| Formula | Symmetry | Case | Functional | Remark | Result |
|---|---|---|---|---|---|
| Ag₄Cu₃ | I4mm, tetragonal | (100) face, film 5.6 angstroms in thickness | DFT (r2SCAN) | doubtful: the cells may differ in a second way, such as a distortion that only some of them made, so their differences needn't come from the stated change | density of states within about 0.2 eV of the Fermi energy 0.296 states/eV per atom |
| InGaAlP₃ | P2₁, monoclinic | point defect P_Ga×, 24-atom supercell | DD-r2SCANH | - | calculated largest energy gap near the Fermi level 0.477 eV |